First-principles data

r²SCAN+rVV10 gives the reaction O-Sc(C5H5)2* + H2O → O-Sc(C5H5)(OH)* + CpH (co-reactant's ligand exchange; following O-H* + ScCp3 → O-Sc(C5H5)2* + CpH; the grafted Sc is bonded to one O and one OH of the surface) on α-cristobalite SiO2(101) surface with 4.9 single silanol groups/nm² (simulation box cross-sectional area: 1.63 nm2) a slab HOMO energy vs. vacuum after reaction (any gas-phase product removed) of -6.36 eV, a slab LUMO energy relative to vacuum after the reaction step (any gaseous product removed) of -2.39 eV and an outward dipole of the supercell after the reaction and removal of any gaseous by-product, minus that of the pre-reaction surface of -0.13 e Å.